DFT results

[PBE+rVV10L] (001) orthorhombic SrRuO3 surface, slab thickness = 8.3 Å: work function φ = 4.5 eV [lab value: SrRuO3 (Pnma): work function = 5.3 eV]
[DFT (PBEsol)] Cs4BrCl3 (Im-3m): incompressibility = 18 GPa
[DFT (PBE)] GeSi3 (P2/m): average volume per atom = 21 Å3/atom
[DFT (PBEsol)] calcium magnesium oxide (CaMgO4) (P21/c), (001) surface plane, slab thickness = 10.3 Å: E_surf = 0.7 J m⁻²